{"compound": "dissociative electron ionisation of an isolated C2H5I molecule giving neutral C2H5, I⁺ and 2 outgoing electrons", "system": "parent molecule: iodoethane", "method": "B2GP-PLYP-D3(BJ)//ωB97X-D3(BJ)", "remark": "this method's mean absolute error is over its lab check's limit", "thermodynamic threshold energy at 0 K [eV]": 12.55}
{"compound": "Si28B24N54C8H10 model of amorphous SiBCN with 8 at.% hydrogen", "system": "reaction Si-N + H2 → Si-H + H-N of one molecule with one Si-N bond, one Si–N bond (1.97 Å, chosen for a low saddle-point energy), Si under attack 4-fold coordinated by N, leaving N shared by 1 B and 3 Si at 82°, 106° and 126° to the bond", "method": "r2SCAN+rVV10", "remark": "barely checked against measurements; the glass is a bond-switching model; this glass's gap and easiest reactions may be those of defects; probably about 0.2 eV too low, to judge by coupled cluster on molecules", "energy of the transition state with respect to the separated reactants (free molecule and glass) [eV]": 0.81, "ΔE‡ relative to the molecule's lowest minimum beside the bond [eV]": 0.93}
{"compound": "rock-salt GaN co-doped with 4.17 at.% Ca and 2.08 at.% Nb (cation basis)", "system": "fully relaxed, single Ga45Ca2NbN48 SQS", "method": "HSE06 on r2SCAN+rVV10 geometries", "remark": "not checked against measurements", "valence-band-edge shift from the wurtzite phase, referenced to the anions [eV]": 0.11, "CBO with respect to the wurtzite phase (anion-aligned, positive if higher than in wurtzite) [eV]": -1.22}
{"compound": "amorphous SiO2 on (010) β-Ga2O3", "system": "model's only O atom bonded to two Si and one Ga in the amorphous SiO2 in a stack", "method": "PBEsol on HSE06 geometries", "remark": "atoms' shifts narrowly missed their lab check; one small model of the interface; includes this model's interface dipole", "initial-state O 1s binding-energy shift (relative to the mean line inside the β-Ga2O3) [eV]": 1.31}
{"compound": "bare Mo(110)", "system": "chlorotrimethylsilane adsorbed, 1.12 nm² cell", "method": "r2SCAN+rVV10", "ΔE_ads for the molecularly adsorbed state (negative = stable) [eV]": -0.79}
{"compound": "COD overlayer on Ir(111)", "system": "1.03 nm² cell, cod: 1,5-cyclooctadiene", "method": "rev-vdW-DF2", "remark": "at best metastable in rev-vdW-DF2; a forced packing, past saturation", "Φ at 4.8 adsorbates per nm² [eV]": 4.05, "average Bader charge per adsorbate at a coverage of 4.8 nm⁻² [e]": -0.18}
{"compound": "bare GaAs(110)", "system": "surface Ga atom (bonded to 3 As, and to C of the adsorbate; 0.1 Å below the adsorbate-free surface's top heavy atom) beside reacted GaMe3 (split into C2H6Ga (on As) and CH3 (on Ga)), coverage 0.74 per nm²", "method": "PBEsol ΔSCF on r2SCAN+rVV10 geometries", "remark": "its lab check passed, but had no case like this; other products may be lower", "Ga 2p3/2 core-level shift with respect to the substrate line [eV]": -0.36}
{"compound": "single Co adatom on one layer of pseudomorphic Zn on Cu(111)", "method": "r2SCAN+rVV10", "remark": "this method missed its lab check on metal adatoms; the added element's arrangement is assumed", "adatom adsorption energy, E_ads = E(slab+atom) − E(slab) − E(atom) [eV]": -2.733}
{"compound": "InP(110) clean surface", "system": "reaction SiMe3(NMe2) → SiMe3* + NMe2* (dissociative adsorption), 1.47 nm² surface cell", "method": "rev-vdW-DF2//r2SCAN+rVV10", "remark": "r2SCAN+rVV10 missed its lab check on barriers", "activation barrier relative to the adsorbed state [eV]": 1.35, "E_TS relative to separated reactants [eV]": 0.38, "reverse reaction barrier [eV]": 0.79, "overall barrier height, largest energy difference between any state and a later, higher one [eV]": 1.35}
{"compound": "gas-phase elimination of atomic fluorine from TaOF3⁺ yielding TaOF2⁺", "method": "ωB97M-V//ωB97X-D3(BJ)", "remark": "not checked against measurements", "ΔE_diss(0 K) [eV]": 3.73}
{"compound": "amorphous gallium-zinc oxide (1:1 Ga:Zn)", "system": "Ga atom (bonded to 4 O at 1.81 to 1.86 Å), pristine, quenched model 1", "method": "r²SCAN", "remark": "such values missed their lab check; a learned potential made the glass", "⁷¹Ga quadrupole coupling C_Q (eQV_zz/h) [MHz]": -8.8, "η (EFG)": 0.81}
{"compound": "the Al vacancy on Al-terminated C2/m Al8Mo3(100)", "system": "ideal cut, lowest-energy termination, cell with β = 101°", "method": "GGA-PBEsol", "remark": "not checked against measurements", "effective formation energy at 300 °C relative to the stoichiometric bulk crystal [eV]": 0.74}
{"compound": "clean ruthenium (0001) surface", "system": "reaction MeSH → CH3S* + H* (by C-H scission; MeSH = methanethiol), 1.01 nm² supercell", "method": "optB88-vdW//r2SCAN+rVV10", "remark": "not checked against measurements", "energy of the adsorbed products relative to the separated reactants, with surface annealing [eV]": -1.61}
{"compound": "zinc-blende SiGe", "system": "Cu dopant on a Si site, an ordered alloy, charge -2, spin 1/2, about Cs symmetry, nucleus: Si with 4 Ge at 2.41 Å, 5.88 Å from the atom with the most spin, mean of 2 alike", "method": "DD-PBE0 on HSE06 geometries", "atomic spin population (Voronoi partitioning) [electrons]": 0.037}
{"compound": "Ge3≡Ge• dangling bond near the Al2O3/Ge(001) interface", "system": "bottom interface Ge(001)/Al2O3, no. 2, 0.5 Å on the Ge side", "method": "HISS", "remark": "one site in one model; one charge is only metastable; the same calculation in HSE06 failed its lab check on Si and SiC", "(+1/0) charge transition level above the Ge VBM [eV]": -0.20}
{"compound": "a-InGaZnO (In:Ga:Zn = 3:1:1)", "system": "O atom (bonded to 2 In and 1 Ga; 3.44 Å from the defect) at an O vacancy (charge 0; the missing O was bonded to 2 In and 2 Zn; nearest metals In at 1.7 Å, Zn at 2.1 Å, In at 2.2 Å, Zn at 2.6 Å and Ga at 3.2 Å)", "method": "r²SCAN", "remark": "not checked against measurements; a learned potential made the glass; with the core hole its sign may differ", "initial-state chemical shift of the O 1s binding energy from its mean in the defect-free film [eV]": -0.15, "initial-state O 1s core-level shift (CLS) from the same atom's binding energy in the pristine structure [eV]": 0.05}
{"compound": "methyl-terminated amorphous SiO2 with residual OH (2.8 Si-CH3 and 1.4 OH per nm²), a model of SiOCH", "system": "thiophene adsorbed, 1.45 nm² supercell", "method": "transition-state theory on HSE06-D3(BJ)//r2SCAN+rVV10", "remark": "not checked against measurements; one patch of a glass that a learned potential made; the slab may have a lower form", "Arrhenius E_des for intact molecular desorption at 250 °C [eV]": 0.57, "lg(k_des/s⁻¹), molecular desorption, T = 150 °C": 9.0, "lg(k_des/s⁻¹), molecular desorption, T = 250 °C": 10.3, "lg(k_des/s⁻¹), molecular desorption, T = 350 °C": 11.2, "lg(k_des/s⁻¹), molecular desorption, T = 450 °C": 11.8}
{"compound": "He + Sc system (two neutral atoms in free space)", "system": "lowest state found, referenced to the free atoms", "method": "scalar-relativistic MP2", "remark": "not checked against measurements", "interatomic potential at 0.25 Å [eV]": 700.6, "interatomic potential at 0.3 Å [eV]": 480.0, "interatomic potential at 0.35 Å [eV]": 336.4, "interatomic potential at 0.4 Å [eV]": 240.8, "interatomic potential at 0.45 Å [eV]": 176.2, "interatomic potential at 0.5 Å [eV]": 132.0}
{"compound": "a 5-layer stack of MoS2 in AbA BcB CbC BcB AbA stacking", "system": "sites lettered from the bottom, anions in capitals", "method": "LDA", "remark": "not checked against measurements", "calculated energy band gap [eV]": 0.8}
{"compound": "H-covered Ge(111) with one adatom bound to each topmost Ge", "system": "etch step (*Ge)SiI3 + I2(g) → *GeI + SiI4(g) (I2 breaking the last Si-Ge back bond), 1.25 nm² surface cell", "method": "rev-vdW-DF2//r2SCAN+rVV10", "remark": "not checked against measurements", "adsorption energy of the pre-reaction complex (negative if exothermic) [eV]": -0.58, "net energy change from isolated reactants to isolated products [eV]": -1.08, "final-state energy relative to the separated reactants (products still adsorbed) [eV]": -1.56, "desorption energy E_des of the volatile product [eV]": 0.48}
{"compound": "gas-phase reaction TiH4 + NH3 → TiH3(NH2) + H2", "method": "transition-state theory on CCSD(T)//PBE0-D3(BJ)", "remark": "not checked against measurements; the reactants first form a complex; the barrier from the reactants' complex may be much higher; at the collision or kT/h limit", "log10(k_obs/s⁻¹) under pseudo-first-order conditions, 100 Pa co-reactant, 200 °C": 7.0, "log10(k_obs/s⁻¹) under pseudo-first-order conditions, 100 Pa co-reactant, 300 °C": 7.0, "log10(k_obs/s⁻¹) under pseudo-first-order conditions, 100 Pa co-reactant, 400 °C": 6.9}
{"compound": "Si3N4 on (001)-oriented Si", "system": "N atom (bonded to 3 Si at 1.70 to 1.72 Å; 2.6 Å from the defect's centre; 2.1 Å into the amorphous Si3N4 from the interface) at interstitial H (charge -1; 1.1 Å into the amorphous Si3N4 from the interface) in a stack", "method": "PBEsol ΔSCF on HSE06 geometries", "remark": "atoms' shifts narrowly missed their lab check; one small model of the interface", "N 1s binding energy shift with respect to the same atom without the defect [eV]": -0.39, "initial-state term of ΔE_B(N 1s) relative to the same atom in the defect-free model [eV]": -0.39, "final-state relaxation contribution to the N 1s BE shift vs. the same atom with no defect [eV]": 0.00}
{"compound": "monoclinic (P21/c) Hf0.5Zr0.5O2 with Yb on 6.25% of the cation sites and compensating vacancies on 1.56% of the O sites", "system": "stress-free, one quasi-random Hf15Zr15Yb2O63 cell", "method": "GGA-PBEsol", "remark": "not checked against measurements", "shortest cell edge in the pseudocubic setting [Å]": 5.134, "pseudocubic lattice parameter b_pc, with a_pc ≤ b_pc ≤ c_pc [Å]": 5.195, "longest edge of the pseudocubic cell [Å]": 5.299}
{"compound": "gaseous Al(NCO)3⁺", "system": "doublet, cation of: tris(isocyanato)aluminium", "method": "ωB97X-D3(BJ)", "minimum center–ligand bond length r(Al–N) [Å]": 1.693, "longest Al–N distance from the central atom to a ligand [Å]": 1.778, "smallest angle between two Al–N bonds at the same Al atom [deg]": 92, "max. bond angle N-Al-N [deg]": 134}
{"compound": "HfF4(100)", "system": "top Hf atom (originally bonded to 6 F) carrying 1 OCH3 (the surface has 1 F fewer), 1.52 nm² cell", "method": "r2SCAN+rVV10", "net Bader charge on the Hf atom [e]": 2.84, "total Bader charge of the ligands [e]": -0.51, "outward displacement of the Hf atom [Å]": 0.02, "shortest Hf–surface bond length [Å]": 2.03, "no. of Hf-surface bonds left": 5}
{"compound": "one lithium atom on an unsupported, defect-free monolayer of GaS", "method": "rev-vdW-DF2 on r2SCAN+rVV10 geometries", "remark": "the same calculation in r2SCAN+rVV10 missed its lab check", "binding strength at the deepest site, measured from the isolated atom (positive if bound) [eV]": 1.21, "relative energy of the permeation transition state (reference: isolated atom) [eV]": 0.01}
{"compound": "NbN", "space_group": "P-6m2, #187", "system": "vacancy-mediated Co diffusion, on the N sublattice, in a pair with one N vacancy", "method": "PBEsol on r2SCAN geometries", "remark": "not checked against measurements", "E_b(solute–vacancy), with E_b > 0 for attraction [eV]": 1.15}
{"compound": "NiSi", "space_group": "Pnma, #62", "system": "vacancy-mediated Au diffusion, replacing silicon, paired with a silicon vacancy, b the shortest and c the longest axis", "method": "RPBE on r2SCAN geometries", "remark": "not checked against measurements; activation energies built on it missed their lab check", "migration barrier E_m (∥ [010]) [eV]": 1.23, "upper-bound activation energy for migration in three dimensions [eV]": 1.39, "maximum saddle-point energy of the dopant-moving jumps, with the lowest dopant–vacancy pair as zero [eV]": 0.23}
{"compound": "GaN", "system": "Co interstitial defect, charge +2, spin 3/2, about C3v symmetry, nucleus: Ga with 4 N at 1.94 to 1.98 Å, 3.82 Å from the atom with the most spin, mean of 3 alike", "method": "r2SCAN on HSE06 geometries", "remark": "the isotropic part lacks core polarization; in a test radical the isotropic part was over 25% off the all-electron value", "isotropic hyperfine parameter a(⁶⁹Ga) [MHz]": -1.46, "b(⁶⁹Ga) (axial hf term, A∥ = a + 2b) [MHz]": 0.47}
{"compound": "interstitial O in a non-crystalline In-Ga-Zn mixed oxide (In:Ga:Zn = 10:1:1 by moles of metal)", "system": "at a site where it rests at charge 0 as a peroxide ion, with O bonded to In at 2.12 Å, Ga at 2.15 Å, and O bonded to In at 2.17 Å, In at 2.18 Å, Fermi level at the conduction band minimum, against ½O2", "method": "DD-PBE0", "remark": "a learned potential made the glass; not checked against measurements, and a related check on crystals missed; a single hole may be bound too weakly; one site in one model; a lower form of another sort isn't counted", "E^f (q = -1) [eV]": 0.20}
{"compound": "gas-phase reaction MoO2Br2 + SiCl(OSiH3)3 → MoO2BrCl + SiBr(OSiH3)3", "system": "second reactant: a molecular model of a chloride; surface modeled: silica", "method": "r2SCAN-D4//ωB97X-D3(BJ)", "remark": "not checked against measurements", "enthalpy of activation at 298 K (singlet pathway, from separated reactants) [kJ mol⁻¹]": 112.6}
{"compound": "Cl⁻ production by DEA to gas-phase AlCl2(AsH3) with AlCl(AsH3) as the neutral fragment", "method": "r2SCAN-D4//ωB97X-D3(BJ)", "remark": "not checked against measurements", "thermodynamic threshold energy at 0 K [eV]": 0.11}